When cubic PtBi2 is calculated with WC, the calculated E_gap is 0.00 eV. As measured, it has a band gap of 0 eV (β, a metal, no gap).

When Hf5ZrN6 (P2/m, #10) (+0.5% uniaxial strain parallel to [010]) is calculated with r²SCAN, the maximum first-shell N–neighbour separation r_max is 2.313 Å and the ⟨ε⊥⟩ is -0.142 %.

We ran r²SCAN on NaCl-type KI and found that its calculated minimum vertical band gap is 4.577 eV. In the lab, KI (Fm-3m) shows a band gap of 6.3 eV (direct).

We ran PBEsol on InBP2 (P3m1, #156) and found that its enthalpy of formation is 0.15 eV/atom.

We ran PBE+D3(BJ) on V2WMoS8 (P-6m2, #187) (under biaxial strain of -1% in the (0001) plane) and found that its density of states within about 0.4 eV of the Fermi energy is 0.306 states/eV per atom, its near-EF spin polarization is -16.15 %, its maximum atom-resolved spin moment is 0.658 Bohr magnetons, its energy difference ΔE with respect to the unstrained lattice is 3.008 meV/atom and its average of the two in-plane principal stresses (tension taken as positive) is -2.682 GPa.

When ZnCdSi (Fmmm) (on the lattice of CuCdSi) is calculated with PBEsol, the density of states within about 0.2 eV of the Fermi energy is 0.405 states/eV per atom.

We ran rev-vdW-DF2 on VPtS4 (P2/m) and found that its net spin moment is 0.17 μB per atom.

When LiOsCa2O6 (Fm-3m, #225) is calculated with rVV10, the density of states within about 0.2 eV of the Fermi energy is 0.428 states/eV per atom.

When LaCoCuSi2 (I-4m2) is calculated with PBEsol, the unit-cell edge length a is 4.076 Å, the unit-cell parameter c is 9.710 Å, the volumetric mass density is 6.537 g/cc and the mean nearest-neighbour distance is 2.507 Å.

When W2MoN3 (Immm, #71) is calculated with r²SCAN, the density of states within about 0.2 eV of the Fermi energy is 0.584 states/eV per atom.

We ran PBE+U on SrBVO5 (P3_121, #152) and found that its enthalpy of formation is -2.88 eV/atom.

We ran HSE06@PBE on Cd3ZnSSe3 (Cm, #8) (under biaxial strain of +3% in the (001) plane) and found that its calculated minimum vertical band gap is 1.381 eV.